Calculated properties

PbH2CdO2Cl2 [P3m1] by MACE-MPA-0 (machine-learned potential) → incompressibility 23 GPa